The point defect Be_{Al} in wurtzite AlN [No. 186] (charge -1, atom: N with 1 Be at 1.83 Å and 3 Al at 1.86 Å, 1.8 Å from the defect) was studied in r2SCAN, where its ground-state q_Bader(N) equals -2.40 e and its Δq_Bader(N) relative to the pristine bulk equals 0.00 e.
Within HSE06, La on Sn's site in Zn2SnO4 [P4122] (remark: a charge may not be stable; not checked against measurements) is found to have a FWHM at 300 K of the luminescence from electron capture by a centre of charge 0 of 0.65 eV.
Within harmonic transition-state theory on optB88-vdW//rev-vdW-DF2, the fragmentation of surface-bound Al(CH3)3 into surface-bound Al(CH3)2 and CH3 on Al3Sc(111) with Al/Sc termination and a pre-existing Sc adlayer of 10.3 atoms nm⁻² (lateral cell area: 1.16 nm²) (remark: the same calculation in rev-vdW-DF2 missed its lab check on clean surfaces' barriers; the barrier may be too high, as the path starts above the reactants' lowest state) is found to have a log10 of the site-normalized backward rate constant in s⁻¹ at unit coverages, 300 °C of 6.8.
Within r2SCAN on HSE06 geometries, F_{O}-C_{O} in ferroelectric orthorhombic HfO2 (charge +2, spin 1/2, on the O site with 3 Hf at a mean 2.10 Å and the O site with 3 Hf at a mean 2.10 Å, about C1 symmetry, nucleus: Hf with 6 O at 2.04 to 2.26 Å and 1 C at 2.47 Å, 2.47 Å from the atom with the most spin) (remark: the electron may be partly the host's own; the isotropic part lacks core polarization) is found to have a ¹⁷⁷Hf Fermi contact hyperfine interaction of 99.6 MHz and a ¹⁷⁷Hf anisotropic hyperfine parameter b (A∥ = a + 2b) of 8.41 MHz.
Within r2SCAN, Si on one Ru site paired with F displaced from the center of a second, vacant Ru site in Ru [P6₃/mmc, no. 194] (3.23 Å pair in a 96-site cell, parent sites 2.65 Å apart, no host atom common to both first shells, F–Ru coordination number 3) (remark: this method missed its lab check on indium's pairs in Cu and Ag; may include binding to the vacancy beside F; the interaction reaches far, so further shells and periodic images may matter) is found to have a binding energy Eb (positive values indicate an attractive interaction) of 0.329 eV.
The reaction TiCl4 → TiCl3* + Cl* (dissociative adsorption) on bare monoclinic WO3(001) (1.08 nm² cell) was studied in transition-state theory on RPBE//r2SCAN+rVV10 (remark: r2SCAN+rVV10 missed its lab check on barriers), where its log10 of the gas-surface reaction rate in s⁻¹ per free site at a reactant gas pressure of 1 Torr and 200 °C equals -10.9, its log10 of the gas-surface reaction rate in s⁻¹ per free site at a reactant gas pressure of 1 Torr and 300 °C equals -8.9 and its log10 of the gas-surface reaction rate in s⁻¹ per free site at a reactant gas pressure of 1 Torr and 400 °C equals -7.5.
H_{i}-V_{C} in 4H-SiC (C(h) site, total magnetization 1 μ_B (q = +2) and 0 μ_B (q = +1), metastable structure at q = +1) was studied in r2SCAN (remark: one charge is never the lowest (negative U)), where its mass-weighted displacement ΔQ between charge states +2 and +1 equals 1.73 amu^½ Å and its maximum displacement of any atom between the q = +2 and q = +1 geometries equals 0.18 Å.
Within DD-PBE0, H interstitial in amorphous In-Si-O (In:Si = 14:1) (sample #3 (152 atoms), Fermi level at the CBM, relative to ½H2) (remark: a learned potential made the glass; the activation energy is too high, to judge by measurements on In-Ga-Zn oxides) is found to have an E_f + Em (lowest formation energy, long-range migration barrier), q = +1 of -0.02 eV.
A C atom (in C12H29N3Ta; bonded to 3 H and C; C-C 1.53 Å) of reacted Ta(NtBu)(NEt2)3 (split into C12H29N3Ta (on O and Zr) and C4H10N (on Zr)) on clean monoclinic ZrO2(-111) surface (adsorbed at an areal density of 0.56/nm²) was studied in HSE06 ΔSCF on r2SCAN+rVV10 geometries (remark: its lab check passed, but had no case like this; other products may be lower), where its binding energy Eb of the carbon 1s level with respect to the vacuum level of the surface without adsorbates (calibrated to one measured line) equals 289.60 eV.
Within HISS, H interstitial near the SiO2–Si(110) interface (on the a-SiO2 side, 4.4 Å from interface 1, bonds: 1 O at charge +1, 1 Si at charge -1) (remark: one site in one model; one charge is only metastable; its rebonding leaves an atom further out short of a bond; the same calculation in HSE06 missed its lab check) is found to have a defect level (0/-1) above EV of silicon of -0.16 eV.
Within r2SCAN ΔSCF, interstitial Ni in wurtzite GaN [P63mc] (charge 0, atom: N with 4 Ga at 1.87 to 1.96 Å, 3.5 Å from the defect) (remark: such values missed their lab check) is found to have a N 1s core-level shift relative to the perfect crystal of 0.17 eV, a N 1s BE shift due to initial-state effects, relative to the perfect lattice of 0.20 eV and a final-state relaxation contribution to the N 1s BE shift from the perfect-lattice value of -0.03 eV.
Within HSE06, N_{O}-Ga_{Sn} in rutile SnO2 [No. 136] (charge -1, spin 1/2, about C2v symmetry, nucleus: Ga with 5 O at 1.98 to 2.04 Å and 1 N at 2.03 Å, part of the defect, 2.03 Å from the atom with the most spin) (remark: the isotropic part lacks core polarization) is found to have a gallium-69 hyperfine parameter along the principal axis of weakest coupling of -95.0 MHz, an intermediate-magnitude principal value of the ⁶⁹Ga hyperfine tensor of -97.1 MHz and a gallium-69 hyperfine parameter along the principal axis of strongest coupling of -99.9 MHz.
Within PBEsol, O on Se's site next to Ta on W's site in 2H-WSe2 [P63/mmc] (2H polytype, at the measured lattice, charge -1, Cs symmetry, local vibrational mode: the highest of 4) is found to have a vibrational frequency in the harmonic approximation of 509 1/cm.
The point defect W_{Ga} in ZnInGaO4 [No. 160] (atoms exchanged with reservoirs of the pure elements) was studied in HSE06 (remark: a hybrid suits this metal reservoir poorly; not checked against measurements), where its ΔEf(q = +1) with the Fermi energy at the VBM equals -0.06 eV.
an O vacancy holding one H in amorphous In-Ga oxide (In:Ga = 2:1) (H attached to both Ga (1.57 Å) and In (2.10 Å), 2.41 Å from the closest O, charge state q = -1) was studied in r2SCAN (remark: a learned potential made the glass; this method's wavenumbers just missed their lab check), where its highest harmonic vibrational frequency of H equals 1854 1/cm and its H Bader charge equals -0.44 e.
Within r2SCAN molecular dynamics, one impact of a neutral 35 eV Ar atom on β-Si3N4(0001) (clean, reconstructed surface) (along the surface normal, aimed 0.1 Å off the outermost atom (N), line of flight 0.10 Å from N at the top and 1.47 Å from Si 0.6 Å down from the top, substrate at 0 K, depths positive below the host's highest atom, negative above) (remark: one trajectory, not a mean) is found to have a kinetic energy of the projectile at t = 1 fs of 35.00 eV, a kinetic energy of the projectile at t = 6 fs of 34.77 eV, a kinetic energy of the projectile at t = 11 fs of 32.87 eV, a kinetic energy of the projectile at t = 16.1 fs of 24.81 eV, a kinetic energy of the projectile at t = 17.2 fs of 22.46 eV and a kinetic energy of the projectile at t = 23.2 fs of 13.38 eV.
An ordered monolayer of the carboxylic acid C9H18O2 (R-COOH → RCOO* + H*, R = octyl, H* on a surface anion) on bare RuO2(110) (3.4 molecules per nm², 2 per cell) was studied in r2SCAN+rVV10 on rev-vdW-DF2 geometries (remark: not checked against measurements; r2SCAN+rVV10's magnetism here may be an artefact), where its bare-substrate work function equals 5.61 eV.
Within r2SCAN with semicore states, an O atom (bonded to 1 Ga and 3 Zn at 1.85 to 2.10 Å) (the 2nd highest in coupling of 3 such) in Ga-Zn-O in the amorphous phase (Ga:Zn at. ratio 1:2) (pristine structure from quench run 7) (remark: such values missed their lab check; a learned potential made the glass; the sign means little, as η is near 1) is found to have an oxygen-17 quadrupolar coupling C_Q of -2.06 MHz.
Within ωB97M-V/SMD//B3LYP-D4, the second transition state in the aqueous oxidation of the Ge-Sn bond of GeF3-SnH3 (a cluster model of GeSn) by H2O2 (3 further explicit waters, etchant at 1 mol/L, multistep oxidation; at this point: Sn-O forms, Ge-Sn breaks and Ge-O breaks) is found to have a Ge–Sn(leaving group) Wiberg bond index of 0.46, a central Ge atomic charge (IAO) of 1.16 e and a leaving Sn atom charge (IAO) of 0.93 e.
Within DD-RSH-CAM, vanadium at the aluminum position in ordered In0.125Al0.875N [No. 8] (ordered alloy, Wyckoff position 4b, coordinated by 4 N at an average distance of 1.90 Å) is found to have a shortest V–N separation, defect charge -1 of 2.09 Å and a displacement of V from the lattice site in charge state -1 of 0.07 Å.
Within rev-vdW-DF2, MoI* on tetragonal MoSi2(110) (Mo/Si termination) is found to have a minimum adsorbate–surface Mo–Si distance of 2.32 Å, a minimum Mo-Mo bond length between adsorbate and surface of 2.49 Å, a minimum adsorbate–surface I–Mo distance of 2.89 Å and a Mo-I bond length of the adsorbed species of 2.82 Å.
The point defect Ni_{Ti} in tetragonal SrTiO3 [No. 140] (charge -1, spin 1/2, about C1 symmetry, nucleus: Ti with 6 O at 1.84 to 2.04 Å, 3.88 Å from the atom with the most spin, mean of 2 alike) was studied in DD-PBE0 on HSE06 geometries (remark: not checked against measurements; some of the distortion may be the host's own), where its e²qQ/h of ⁴⁷Ti equals -16.9 MHz.
An In atom (bonded to 6 O at 2.14 to 2.24 Å) in In2O3 in the amorphous phase (pristine structure from quench run 7) was studied in r2SCAN with semicore states (remark: such values missed their lab check, which had only other elements; a learned potential made the glass), where its C_Q (e²qQ/h) of ¹¹⁵In equals 134 MHz.
A Ga atom (bonded to 4 O; 2.97 Å from the defect) at an O vacancy (charge 0; the missing O was bonded to 2 Ga and 1 Zn; nearest metals Ga at 1.6 Å, Ga at 1.9 Å, Zn at 2.6 Å, Ga at 3.0 Å and Ga at 3.1 Å) in amorphous 1:2:1 indium-gallium-zinc oxide was studied in r2SCAN (remark: such values missed their lab check; a learned potential made the glass; the sign means little, as η is near 1), where its quadrupole interaction constant C_Q of the ⁷¹Ga nucleus equals -9.3 MHz and its asymmetry parameter η of the electric field gradient tensor equals 0.97.
NaCl [No. 225] (under uniaxial tension along [100], all other stress components relaxed) was studied in r2SCAN (remark: past the first instability in r2SCAN), where its minimum eigenvalue of the acoustic tensor at 10.6% tensile strain equals 6.9 GPa, its minimum eigenvalue of the acoustic tensor at 11.2% tensile strain equals 6.5 GPa and its minimum eigenvalue of the acoustic tensor at 11.9% tensile strain equals 5.8 GPa.
Within r2SCAN+rVV10, the removal of one surface atom as WF5(g) on W(110), with half a layer of O in threefold hollows (2×1), after adsorbing 14.2 F per nm² (1.13 nm² cell) (remark: not checked against measurements; a rebuilt layer, which a real surface needn't reach; an upper bound) is found to have a lowest removal energy found among the sites, with any ligands supplied by the surface of 2.67 eV.
The point defect Ir_{Ga} in zinc blende GaAs (total magnetic moment 0 μB for q = +2 and 1 μB for q = +1) was studied in r2SCAN (remark: such barriers missed their lab check, and real ones can be far lower), where its Marcus barrier for conduction-band electron capture by the +2 charge state equals 1.31 eV, its classical hole-capture energy barrier from the crossing of the configuration-coordinate curves, initial charge +1 equals 0.02 eV and its Marcus barrier height for hole trapping at the defect with charge +1 equals 0.02 eV.
Within r2SCAN, P6_3mc ZnO with a substitutional Br_O concentration of 5.9×10²⁰ cm⁻³ (1.39% of O sites) (periodically repeated neutral dopants, lattice constants fixed at the undoped r2SCAN values, no SOC) (remark: the same calculation in HSE06 missed its lab check) is found to have a calculated ΔEg (undoped host, same electron density, jellium background) of -0.012 eV, an upward shift of the absorption onset energy (pristine host, same electron density, uniform neutralising background) of 0.947 eV, an electron effective mass from the plasma frequency (undoped host in jellium, same n) of 0.395 m0 and a bare plasma frequency ωp of the dopant-free host with equally many electrons in jellium of 1.43 eV.
Within HISS, the point defect V_{Y} in C-type Y2O3 (at the Y site with 6 O neighbors (average distance 2.28 Å), spin moment 1 μB in the 0 charge state and 0 μB in the -1 charge state) (remark: one charge is never the lowest (negative U); such values missed their lab check) is found to have a reorganisation energy λ for q = 0, starting at the q = -1 equilibrium geometry of 1.68 eV, a Huang–Rhys factor in charge state 0, starting from the geometry of charge state -1 of 40, an accepting-mode phonon energy ħΩ for charge state 0, along the 0/-1 configuration coordinate of 39 meV, a reorganisation energy λ for q = -1, starting at the q = 0 equilibrium geometry of 1.71 eV, a Huang–Rhys factor in charge state -1, starting from the geometry of charge state 0 of 42 and an accepting-mode phonon energy ħΩ for charge state -1, along the 0/-1 configuration coordinate of 37 meV.
the product-side complex on the gas-phase ligand-exchange pathway from GaF3 + GeH4 to GaHF2 + GeH3F (spin singlet) was studied in r2SCAN-D4//ωB97X-D3(BJ) (remark: not checked against measurements), where its 298 K enthalpy referenced to the isolated reactants equals -77.1 kJ mol⁻¹.
The point defect Nb_{C} in C [No. 227] (total magnetic moment 0 μB for q = +1 and 1 μB for q = 0) was studied in HSE06 (remark: such values missed their lab check), where its reorganisation energy λ for q = +1, starting at the q = 0 equilibrium geometry equals 0.59 eV, its Huang–Rhys factor in charge state +1, starting from the geometry of charge state 0 equals 16, its accepting-mode phonon energy ħΩ for charge state +1, along the +1/0 configuration coordinate equals 37 meV, its reorganisation energy λ for q = 0, starting at the q = +1 equilibrium geometry equals 0.77 eV, its Huang–Rhys factor in charge state 0, starting from the geometry of charge state +1 equals 30 and its accepting-mode phonon energy ħΩ for charge state 0, along the +1/0 configuration coordinate equals 25 meV.
One impact of a neutral 35 eV Ar atom on (100) surface of silicon, initially bare with p(2×2) buckled dimers, after addition of 10.2 chlorine atoms per square nanometer (perpendicular incidence, path 1.55 Å from one Cl lying 0.7 Å below the top and 1.81 Å from a second Cl lying 1.9 Å below the top, slab temperature 0 K) was studied in r2SCAN+rVV10 on r2SCAN geometries (remark: not checked against measurements; a longer run might end differently; one trajectory, not a mean), where its net energy change of the relaxed slab plus any departed species at rest, relative to the pristine slab and the free projectile equals 4.12 eV.